First-principles data

| crystal | system | theory | remark | Ead (negative = bound) [eV] |
|---|---|---|---|---|
| SiCl4* on Si-terminated C54-TiSi2(111) with 1.7 preadsorbed C6H6* per nm² | slab area 1.82 × 10⁻¹⁴ cm² per cell | optB88-vdW//rev-vdW-DF2 | the same calculation in rev-vdW-DF2 missed its lab check on clean surfaces | -0.69 |